| Compound | Space group | Theory | Remark | Highest phonon wavenumber at q = 0 (without LO–TO splitting) [cm-1] |
|---|---|---|---|---|
| BaCuAl6 | No. 123 | GGA-PBEsol | without LO-TO splitting | 388 |